Calculated properties

Formula	Symmetry	Case	expt.	Method	Remark	Result
tetragonal Cu$_3$Rh	I4/mmm	-	-	RPA@PBEsol	doubtful: it includes the strain energy of another functional's geometry	formation energy 0.05 eV per atom
MoPdCoNiGe2	No. 99	2 + 2 superlattice	-	r²SCAN	-	density 9.520 g/cm³; mean distance to the nearest neighbour 2.410 Å; lattice constant a 3.640 Å; lattice constant c 24.50 Å; mean distance from Ni to its 12 nearest neighbours 2.591 Å; mean distance from Co to its 12 nearest neighbours 2.562 Å
triclinic AlNi$_2$SiGe$_2$	P1	-	-	HSE06	-	density of states within about 0.4 eV of the Fermi level 0.183 states/eV per atom
trigonal AuPtAg$_4$	P$\bar{3}$m1	4 + 4 superlattice	-	SCAN+rVV10	doubtful: it includes the strain energy of another functional's geometry	formation energy -0.03 eV per atom
AuZn3	I4/mmm	-	AuZn3 (Pm-3n): formation enthalpy -93.8 kJ/mol (298 K)	r²SCAN	-	formation energy -0.14 eV per atom
Mg2ScN	R-3m	-	-	PET-MAD-S 1.6 (machine-learned potential)	-	volume 17.5 Å³ per atom
monoclinic ordered LuTa$_{0.5}$Nb$_{0.5}$O$_4$	C2	1 + 1 superlattice	-	r²SCAN	-	mean electron effective mass 3.10 electron masses
tetragonal CuIrTi$_4$	P4/mmm	-	-	MACE-MPA-0 (machine-learned potential)	-	elastic constant C44 91.85 GPa; Poisson's ratio (Hill average) 0.316; longitudinal speed of sound in a polycrystal 5.548 km/s; transverse speed of sound in a polycrystal 2.878 km/s; elastic Debye temperature 385.1 K
tetragonal ordered K$_{0.5}$Na$_{0.5}$NbO$_3$	P4/mmm	1 + 1 superlattice	-	DD-r2SCANH	-	calculated band gap 3.23 eV
tetragonal PtCo$_3$	P4/mmm	-	-	EAM (force field)	-	shear modulus (Hill average) 54.88 GPa; Young's modulus (Hill average) 150.0 GPa; elastic constant C11 283.4 GPa; elastic constant C12 130.0 GPa; elastic constant C13 172.8 GPa; elastic constant C33 189.7 GPa
orthorhombic CuMoNbTi	Pmmm	1 + 1 superlattice	-	WC	-	density of states within about 0.4 eV of the Fermi level 0.888 states/eV per atom
orthorhombic ordered Y$_3$Hf$_{0.5}$Ti$_{0.5}$O	Pmma	2 + 2 superlattice	-	BEEF-vdW	doubtful: it includes the strain energy of another functional's geometry	formation energy -1.04 eV per atom